crystal	symmetry	theory	remark	result
CaAl2Si2-type BaCd2As2	-	HSE06 + spin-orbit coupling	-	Seebeck tensor component S_aa at 600 K without doping -530 μV K⁻¹; Seebeck tensor component S_aa at 900 K without doping -376 μV K⁻¹; S_c (undoped, 600 K) 319 μV K⁻¹; S_c (undoped, 900 K) 355 μV K⁻¹
ZnO	P3m1	r2SCAN + spin-orbit coupling	The undoped crystal's own electrons and holes change the coefficient by 10 μV/K or more up to 10¹⁸ per cm³ at 900 K, and the second set's often at heavier doping and lower temperature too. Those values hang on the gap, and on giving electrons and holes the same relaxation time. r2SCAN usually makes a gap too narrow. HSE06 gives these bands a gap of 2.44 eV	Seebeck tensor component S_aa at 600 K without doping -762 μV K⁻¹; S_c (undoped, 600 K) -856 μV K⁻¹
Bi3CuS5	C2/m	HSE06 + spin-orbit coupling	-	zero-doping Seebeck coefficient at 900 K in the third most conductive principal direction -19 μV K⁻¹
lead sesquioxide	Cmcm	HSE06 + spin-orbit coupling	-	Seebeck tensor component S_aa at 900 K without doping -566 μV K⁻¹; S_b (undoped, 900 K) -882 μV K⁻¹; S_c (undoped, 900 K) -549 μV K⁻¹
CdZn4S5	P3m1	r2SCAN + spin-orbit coupling	-	intrinsic Seebeck coefficient at 900 K -694 μV K⁻¹
tetragonal copper(I) sulfide	-	HSE06 + spin-orbit coupling	-	Seebeck tensor component S_aa at 900 K without doping -740 μV K⁻¹; S_c (undoped, 900 K) -792 μV K⁻¹
MoAl3	C2/m	r2SCAN + spin-orbit coupling	The undoped crystal's own electrons and holes change the coefficient by 10 μV/K or more up to 10²⁰ per cm³ at 300 K, up to 10²¹ at 600 K and up to 10²¹ at 900 K, and the second set's often at heavier doping and lower temperature too. Those values, of which some even have their sign reversed, hang on the overlap, and on giving electrons and holes the same relaxation time. HSE06 gives these bands a gap of 0.08 eV	zero-doping Seebeck coefficient at 900 K in the third most conductive principal direction 26 μV K⁻¹
CuCoPtS4	Imma	HSE06 + spin-orbit coupling	-	Seebeck tensor component S_aa at 600 K without doping -436 μV K⁻¹; Seebeck tensor component S_aa at 900 K without doping -331 μV K⁻¹; S_b (undoped, 600 K) -685 μV K⁻¹; S_b (undoped, 900 K) -428 μV K⁻¹; S_c (undoped, 600 K) -640 μV K⁻¹; S_c (undoped, 900 K) -415 μV K⁻¹
Sr3GeO	Pnma	r2SCAN + spin-orbit coupling	The undoped crystal's own electrons and holes change the coefficient by 10 μV/K or more up to 10¹⁸ per cm³ at 600 K and up to 10¹⁹ at 900 K, and the second set's often at heavier doping and lower temperature too. Those values hang on the gap, and on giving electrons and holes the same relaxation time. r2SCAN usually makes a gap too narrow. HSE06 gives these bands a gap of 0.70 eV	Seebeck tensor component S_aa at 900 K without doping -2 μV K⁻¹; S_c (undoped, 900 K) 33 μV K⁻¹
CaZnSi	P6_3/mmc	r2SCAN + spin-orbit coupling	The undoped crystal's own electrons and holes change the coefficient by 10 μV/K or more up to 10²⁰ per cm³ at 300 K, up to 10²⁰ at 600 K and up to 10²⁰ at 900 K, and the second set's often at heavier doping and lower temperature too. Those values, of which some even have their sign reversed, hang on the overlap, and on giving electrons and holes the same relaxation time. r2SCAN can close a real gap. HSE06 gives these bands no gap	Seebeck tensor component S_aa at 300 K without doping -2 μV K⁻¹
α-silver orthovanadate	-	HSE06 + spin-orbit coupling	-	900 K undoped thermopower along the axis of second-highest σ -639 μV K⁻¹; zero-doping Seebeck coefficient at 900 K in the third most conductive principal direction -125 μV K⁻¹
InAsTe3	P21/m	r2SCAN + spin-orbit coupling	The undoped crystal's own electrons and holes change the coefficient by 10 μV/K or more up to 10²⁰ per cm³ at 300 K, up to 10²¹ at 600 K and up to 10²¹ at 900 K, and the second set's often at heavier doping and lower temperature too. Those values, of which some even have their sign reversed, hang on the overlap, and on giving electrons and holes the same relaxation time. r2SCAN can close a real gap. HSE06 gives these bands a gap of 0.09 eV	zero-doping Seebeck coefficient at 900 K in the third most conductive principal direction 14 μV K⁻¹
bowieite (rhodium(III) sulfide)	-	r2SCAN + spin-orbit coupling	The undoped crystal's own electrons and holes change the coefficient by 10 μV/K or more up to 10¹⁹ per cm³ at 600 K and up to 10²⁰ at 900 K, and the second set's often at heavier doping and lower temperature too. Those values hang on the gap, and on giving electrons and holes the same relaxation time. r2SCAN usually makes a gap too narrow	S_c (undoped, 900 K) 23 μV K⁻¹
gallium telluride	R-3m	HSE06 + spin-orbit coupling	-	Seebeck tensor component S_aa at 300 K without doping -586 μV K⁻¹; S_c (undoped, 300 K) 499 μV K⁻¹
Ge4As2Te7	R-3m	r2SCAN + spin-orbit coupling	The undoped crystal's own electrons and holes change the coefficient by 10 μV/K or more up to 10¹⁸ per cm³ at 300 K, up to 10¹⁹ at 600 K and up to 10²⁰ at 900 K, and the second set's often at heavier doping and lower temperature too. Those values hang on the gap, and on giving electrons and holes the same relaxation time. r2SCAN can close a real gap	intrinsic Seebeck coefficient at 300 K 50 μV K⁻¹; intrinsic Seebeck coefficient at 600 K 84 μV K⁻¹; intrinsic Seebeck coefficient at 900 K 61 μV K⁻¹
Ge2TeSe	R-3m	HSE06 + spin-orbit coupling	-	intrinsic Seebeck coefficient at 300 K 376 μV K⁻¹; intrinsic Seebeck coefficient at 600 K 176 μV K⁻¹; intrinsic Seebeck coefficient at 900 K 83 μV K⁻¹